Simulation summary

Q: What does ωB97M-V//ωB97X-D3(BJ) give for the gas-phase dissociation Zr(OMe)4(PH3)⁻ → Zr(OMe)3(PH3)⁻ (as loosely held pieces) + OCH3 (remark: not checked against measurements; the ion is at best metastable)?
A: The dissociation energy at 0 K is 4.03 eV.